## Cs₄RbAuO₂S (#123)
HSE06 results
heat of formation: -0.99 eV per atom

## TbPtC₂ (#38)
PBEsol+U results
net spin moment: 1.54 Bohr magnetons per atom

## TiV₂MoO₆ (#146)
PBEsol results
reflectance R at λ = 589 nm: 52.34 %
refractive index n (λ = 589 nm): 2.620
Im(ñ) at 589 nm: 2.981
refractive index n (λ = 193 nm): 2.275
Im(ñ) at 193 nm: 1.016

## K₂ZrCl₄Br₂ (#87)
r2SCAN results
cell volume per atom: 30.1 Å^3/atom

## Cu2CdSiS4 (Ama2)
SCAN+rVV10 results
remark: doubtful: it includes the strain energy of another functional's geometry
heat of formation: -0.50 eV per atom

## AsAl3N2P2 (P3m1)
LDA results
calculated energy band gap: 0.00 eV

## O (#139), external pressure of 6 GPa
r²SCAN+D3(BJ) results
calculated energy band gap: 0.00 eV

## antiperovskite Sc₃TlC
optB88-vdW results
heat of formation: -0.71 eV per atom